Si solute atom at the Σ3 (111) symmetric tilt grain boundary about [11̄0] in fcc Al, solute coverage of one atom per 0.83 nm² by DFT (PBEsol) (remark: the same calculation in r2SCAN missed its lab check) -> ΔE_seg for the most stable segregation site, bulk Al substitutional reference (negative = attractive) -0.02 eV